Simulation summary

1. Zn4Se2STe (I-42m): DFT (PBEsol) hole mass (harmonic mean over directions) 0.262 m_e, shear modulus (Hill average) 28.89 GPa, Young's modulus (Hill average) 75.43 GPa, elastic constant C11 88.77 GPa, elastic constant C12 52.22 GPa, elastic constant C13 52.83 GPa
2. AlNbO4 (P2/c): HSE03 (remark: doubtful) hole mass (harmonic mean over directions) 1.243 m_e
3. LiCN (Pnma): DFT (LDA) (remark: doubtful) hole mass (harmonic mean over directions) 8.117 m_e
4. SnPt2S6 (C2/m): r2SCAN+D3(BJ) hole mass (harmonic mean over directions) 1.160 m_e
5. InSbS (C2/m), free-standing 2D crystal, 2 monolayers: r2SCAN+D4 hole mass (harmonic mean over directions) 1.083 m_e
6. AlGa4N3As2 (P1): DFT (LDA) (remark: doubtful) hole mass (harmonic mean over directions) 1.242 m_e
7. Cd2Zn2TeS3 (Cm): PBEsol+D3(BJ) hole mass (harmonic mean over directions) 0.344 m_e
8. Cu2HfSe2S (P21/m): MS2 hole mass (harmonic mean over directions) 0.407 m_e
9. MgZnBiSbN4 (Pc): DFT (r2SCAN) (remark: doubtful) hole mass (harmonic mean over directions) 0.972 m_e
10. Ba2Y2TeSe3H2 (Fmmm): SG4 hole mass (harmonic mean over directions) 0.318 m_e, energy of mixing from BaYSe2H and BaYTe2H in the P4/mmm structure 12.34 meV/atom
11. SrSnO2 (Pmmn): DFT (LDA) (remark: doubtful) hole mass (harmonic mean over directions) 1.741 m_e
12. FrLuS2 (P6_3/mmc): DFT (r2SCAN) hole mass (harmonic mean over directions) 0.684 m_e